AcZrNbO6 [P-31c]
functional: DFT (r2SCAN)
E_f: -3.48 eV per atom

FeMn4Ge3 [P-31m, no. 162]
functional: DFT (r2SCAN)
E_f: -0.18 eV per atom